NiTiGe in P-62m | PET-OMat-S (machine-learned potential) | cell volume per atom: 14 Å³ per atom
AgPdRhZr in Pmmm | PET-OMat-S (machine-learned potential) (remark: without LO-TO splitting) | ω_max(Γ): 202 1/cm
InBr3, sheet | r²SCAN | effective mass of electrons: 0.70 m0
TiBaO3 in Amm2, +1.8% shear strain between [001] and [010] | PBEsol+D3(BJ)-ATM (remark: doubtful) | directional harmonic mean hole mass ⟨1/mh*⟩⁻¹: 1.174 m0